DFT-r2SCAN predicts that Br substituting for S (site 2 of 3) in BeZn5S3Se3 [Cm] (1 in 9) has a substitution energy E_sub of 2.34 eV.

AM05 predicts that Ge(Te) in moncheite (PtTe₂) (1 in 18) (remark: doubtful: it includes the strain energy of another functional's geometry) has a substitution energy E_sub of 0.22 eV.

DFT-r2SCAN predicts that S(N) in OsCd₂C₆N₆ [P3̄1m, trigonal] (1 in 18) has a substitution energy E_sub of 2.37 eV.

MACE-MPA-0 (machine-learned potential) gives Sc(Ti) in TiV₅W₂ [I4/mmm, tetragonal] (1 in 4) a substitution energy E_sub of 1.20 eV.

DFT (LDA) predicts that Ag(Ta) (site 1 of 2) in SrTa₄O₁₁ [P6₃22, hexagonal] (1 in 8) (remark: doubtful: it includes the strain energy of another functional's geometry) has a substitution energy E_sub of 12.88 eV.

PET-OMat-S (machine-learned potential) gives Nb(Zr) (11-fold site) in Zr₆AuBi₂ [P31m, trigonal] (1 in 18) a substitution energy E_sub of 1.11 eV.

optPBE-vdW predicts that La substituting for Sr (site 1 of 2) in Sr2CrN3 [P-1] (1 in 12) (remark: doubtful: it includes the strain energy of another functional's geometry) has a substitution energy E_sub of -0.54 eV.

DFT-r2SCAN predicts that Li(Zn) in ZrZnInAl [Pmmm, orthorhombic] (1 in 8) has a substitution energy E_sub of -0.07 eV.